First-principles data

clean Mo(110) vs. a-Si3N4, σ(NH2) = 4.3 nm⁻², σ(NH) = 4.3 nm⁻², initial uptake of MoCl5 after the inhibitor 3-hexyne (100 Pa; a full layer wherever it stays), precursor pressure of 10 Pa
functional: transition-state theory on r²SCAN+rVV10 (no better than guessing on published processes)
remark: this method missed its lab check on sticking probabilities; first steps on ideal surfaces, not a film's selectivity; one patch of a glass that a learned potential made; the limits are for a further step that takes 1 s or no time; the slab has a lower form; this approach missed its lab check on selectivity; uptake on Mo(110) is rough; uptake on Si3N4 may be too high
lower limit of log10 of the uptake rate on Mo(110) over that on Si3N4 (400 °C): -2.3
lower limit of log10 of the uptake rate on Mo(110) over that on Si3N4 (550 °C): -4.7
upper limit of log10 of the uptake rate on Mo(110) over that on Si3N4 (400 °C): 0.1
upper limit of log10 of the uptake rate on Mo(110) over that on Si3N4 (550 °C): 0.5